## the first transition state in the aqueous cleavage of the Si-Sb bond of SiH2(OH)-SbH2 (a cluster model of antimony-doped silicon) by OH⁻, 3 further explicit waters, etchant at 1 mol/L, associative path; at this point: Si-O forms
B3LYP-D4/C-PCM results
silicon–antimony separation along the bond to the leaving group: 2.589 Å
modulus of the imaginary frequency ωi: 85 1/cm
incipient Si–O bond length: 2.622 Å
angle between the incoming and leaving groups at the reaction center: 77 degrees

## the intermediate in the aqueous cleavage of the Si-Sb bond of SiH2(OH)-SbH2 (a cluster model of antimony-doped silicon) by water, 3 further explicit waters, in pure water, direct path with no adduct; at this point: with the bond broken and a new group on the center
B3LYP-D4/C-PCM results
silicon–antimony separation along the bond to the leaving group: 4.393 Å